Computed values

Task: estimate the r²SCAN+rVV10 result for wulfenite (PbMoO4) [I41/a].
Answer: formation energy -2.00 eV/atom
As measured, it has a formation enthalpy of -249.9 kcal/mol, or -1.806 eV/atom (298 K).

Task: estimate the r²SCAN result for Cd2Pb3S3F4 [No. 5].
Answer: formation energy -1.63 eV/atom